Formula, System, Method, Shortest O-Ti bond distance [Å], Longest O–Ti bond [Å], d(O–Ta_ads) [Å]
bare (101) surface of anatase TiO2, "surface O atom (bonded to 2 Ti, and to Ta of the adsorbate; 0.1 Å above the adsorbate-free surface's top heavy atom) beside intact adsorbed TaCl5, surface coverage 0.86 nm⁻²", r2SCAN+rVV10, 2.00, 2.05, 1.99